DFT results

At the CCSD(T)//PBE0-D3(BJ) level, the gas-phase reaction MgCpI → MgCp + I (remark: not checked against measurements) shows a bond dissociation enthalpy at 298 K of 341.6 kJ/mol.
According to ωB97M(2)//PBE0-D3(BJ), the gas-phase reaction NbF4(OMe) → NbF4 + OMe (remark: not checked against measurements) has a bond dissociation enthalpy at 298 K of 382.7 kJ/mol.
According to r2SCAN-D4//PBE0-D3(BJ), the gas-phase reaction ZnCl(iPr-amd) → ZnCl + iPr-amd (iPr-amd: N,N'-diisopropylacetamidinato) (remark: not checked against measurements) has a bond dissociation enthalpy at 298 K of 348.9 kJ/mol.
According to r2SCAN-D4//PBE0-D3(BJ), the gas-phase reaction GaMe2(Me-amd) → GaMe2 + Me-amd (Me-amd: N,N'-dimethylacetamidinato) (remark: not checked against measurements) has a bond dissociation enthalpy at 298 K of 382.9 kJ/mol.
At the PBE0-D3(BJ) level, the gas-phase reaction SiEt → Si + Et shows a bond dissociation enthalpy at 298 K of 272.9 kJ/mol and a reaction entropy at 298 K and 1 bar of 134 J/(mol K).
At the CCSD(T)//PBE0-D3(BJ) level, the gas-phase reaction InH2(OSiMe3) → InH2 + OSiMe3 (remark: not checked against measurements) shows a bond dissociation enthalpy at 298 K of 412.9 kJ/mol.
At the ωB97M-V//PBE0-D3(BJ) level, the gas-phase reaction MgCl(NiPr2) → MgCl + NiPr2 (remark: not checked against measurements) shows a bond dissociation enthalpy at 298 K of 303.6 kJ/mol, a Gibbs energy of reaction at 298 K and 1 bar of 255 kJ/mol, a Gibbs energy of reaction at 500 K and 1 bar of 220 kJ/mol and a Gibbs energy of reaction at 700 K and 1 bar of 186 kJ/mol.
At the PBE0-D3(BJ) level, the gas-phase reaction Ge(tfac)2 → Ge(tfac) + tfac (tfac: trifluoroacetylacetonato) (remark: not checked against measurements) shows a bond dissociation enthalpy at 298 K of 318.4 kJ/mol and a reaction entropy at 298 K and 1 bar of 210 J/(mol K).
At the ωB97M-V//PBE0-D3(BJ) level, the gas-phase reaction Zr(NHMe)(NMe2)3 → Zr(NMe2)3 + NHMe (remark: not checked against measurements) shows a bond dissociation enthalpy at 298 K of 388.2 kJ/mol, a Gibbs energy of reaction at 298 K and 1 bar of 340 kJ/mol, a Gibbs energy of reaction at 500 K and 1 bar of 305 kJ/mol and a Gibbs energy of reaction at 700 K and 1 bar of 271 kJ/mol.
At the ωB97M(2)//PBE0-D3(BJ) level, the gas-phase reaction PdI → Pd + I (remark: not checked against measurements) shows a bond dissociation enthalpy at 298 K of 190.1 kJ/mol.
According to PBE0-D3(BJ), the gas-phase reaction SnCl3(iPr-amd) → SnCl3 + iPr-amd (iPr-amd: N,N'-diisopropylacetamidinato) (remark: not checked against measurements) has a bond dissociation enthalpy at 298 K of 315.7 kJ/mol and a reaction entropy at 298 K and 1 bar of 210 J/(mol K).
According to r2SCAN-D4//PBE0-D3(BJ), the gas-phase reaction WF5Br → WF5 + Br has a bond dissociation enthalpy at 298 K of 289.7 kJ/mol.
At the PBE0-D3(BJ) level, the gas-phase reaction TaF4(OH) → TaF4 + OH (remark: not checked against measurements) shows a bond dissociation enthalpy at 298 K of 470.3 kJ/mol and a reaction entropy at 298 K and 1 bar of 152 J/(mol K).
According to PBE0-D3(BJ), the gas-phase reaction Ga(NMe2)2(OiPr) → Ga(NMe2)2 + OiPr (remark: not checked against measurements) has a bond dissociation enthalpy at 298 K of 362.0 kJ/mol and a reaction entropy at 298 K and 1 bar of 188 J/(mol K).
According to ωB97M-V//PBE0-D3(BJ), the gas-phase reaction ZrCp2Cl2 → ZrCp2Cl + Cl (remark: not checked against measurements) has a bond dissociation enthalpy at 298 K of 425.6 kJ/mol, a Gibbs energy of reaction at 298 K and 1 bar of 382 kJ/mol, a Gibbs energy of reaction at 500 K and 1 bar of 353 kJ/mol and a Gibbs energy of reaction at 700 K and 1 bar of 324 kJ/mol.
According to PBE0-D3(BJ), the gas-phase reaction Bi(OH)2 → Bi(OH) + OH (remark: not checked against measurements) has a bond dissociation enthalpy at 298 K of 253.4 kJ/mol and a reaction entropy at 298 K and 1 bar of 127 J/(mol K).
At the PBE0-D3(BJ) level, the gas-phase reaction BiCl2(SH) → BiCl2 + SH (remark: not checked against measurements) shows a bond dissociation enthalpy at 298 K of 227.5 kJ/mol and a reaction entropy at 298 K and 1 bar of 142 J/(mol K).
According to ωB97M(2)//PBE0-D3(BJ), the gas-phase reaction MoCl4(NCMe)2 → MoCl4(NCMe) + MeCN (NCMe: acetonitrile) (remark: this method missed its lab check) has a bond dissociation enthalpy at 298 K of 51.7 kJ/mol.
At the ωB97M-V//PBE0-D3(BJ) level, the gas-phase reaction ZrCl3(NC4H8) → ZrCl3 + NC4H8 (NC4H8: pyrrolidino) (remark: not checked against measurements) shows a bond dissociation enthalpy at 298 K of 366.1 kJ/mol, a Gibbs energy of reaction at 298 K and 1 bar of 316 kJ/mol, a Gibbs energy of reaction at 500 K and 1 bar of 279 kJ/mol and a Gibbs energy of reaction at 700 K and 1 bar of 242 kJ/mol.
According to CCSD(T)//PBE0-D3(BJ), the gas-phase reaction SiCl2(CO) → SiCl2 + CO (remark: not checked against measurements) has a bond dissociation enthalpy at 298 K of -9.8 kJ/mol.
At the ωB97M-V//PBE0-D3(BJ) level, the gas-phase reaction GeMe3(OH) → GeMe2(OH) + Me shows a bond dissociation enthalpy at 298 K of 333.6 kJ/mol, a Gibbs energy of reaction at 298 K and 1 bar of 285 kJ/mol, a Gibbs energy of reaction at 500 K and 1 bar of 251 kJ/mol and a Gibbs energy of reaction at 700 K and 1 bar of 218 kJ/mol.
At the PBE0-D3(BJ) level, the gas-phase reaction SiMe3(OiPr) → SiMe2(OiPr) + Me shows a bond dissociation enthalpy at 298 K of 375.7 kJ/mol and a reaction entropy at 298 K and 1 bar of 170 J/(mol K).
At the PBE0-D3(BJ) level, the gas-phase reaction AlBr3(NH2Me) → AlBr3 + MeNH2 (remark: this method missed its lab check) shows a bond dissociation enthalpy at 298 K of 170.5 kJ/mol and a reaction entropy at 298 K and 1 bar of 157 J/(mol K).
At the ωB97M(2)//PBE0-D3(BJ) level, the gas-phase reaction BeEt2 → BeEt + Et (remark: not checked against measurements) shows a bond dissociation enthalpy at 298 K of 360.0 kJ/mol.